Computed values

With r²SCAN + one-dimensional multiphonon theory with HSE06 coupling, we obtain for Sr replacing Al (SrAl) in wurtzite AlN (μ_tot(q = +2) = 3 μB, μ_tot(q = +1) = 2 μB, q = +1 in a metastable atomic configuration) (remark: the spin is unsure; one charge would lose its carrier to a band; such values missed their lab check badly, and real capture can be far faster) a hole capture cross section by direct multiphonon emission at 300 K for the defect in charge state +1 of 3.3e-23 cm². With DD-r²SCAN + one-dimensional multiphonon theory with HSE06 coupling, we obtain for a Sc–Sc defect pair (ScSi–ScSi) in 4H-SiC (on two quasi-cubic Si lattice sites, total spin moment 0 μB in the 0 charge state and 1 μB in the -1 charge state, a metastable rather than ground state in the -1 charge state) (remark: the spin is unsure; may be a broken-symmetry spin state; from an extrapolated curve; near or past the s-wave limit, so it only shows fast capture; such values missed their lab check badly, and real capture can be far faster) a hole capture cross section by direct multiphonon emission at 300 K for the defect in charge state -1 of 6.3e-14 cm². Calculations on Al replacing Zr (AlZr) in HfZrO4 (space group Pc) (spin-polarized, total moment 2 μB at charge state +1 and 1 μB at charge state 0) with HISS + one-dimensional multiphonon theory with HSE06 coupling (remark: the same atoms are lower as another defect; the host also self-traps holes; near or past the s-wave limit, so it only shows fast capture; such values missed their lab check badly, and real capture can be far faster) yield a hole capture cross section by direct multiphonon emission at 300 K for the defect in charge state 0 of 1.9e-14 cm². Calculations on a C–La defect pair (CO–LaHf) in m-HfO2 (O site, CN = 3 (Hf), d_avg = 2.08 Å, M = 0 μB (q = +3), 1 μB (q = +2)) with HISS + one-dimensional multiphonon theory with HSE06 coupling (remark: it has rearranged away from the named sites; from an extrapolated curve; other routes probably dominate; depends on where the coupling is taken; such values missed their lab check badly, and real capture can be far faster) yield an electron trapping cross-section at 300 K, direct multiphonon mechanism, trap charge +3 before capture of 2e-22 cm².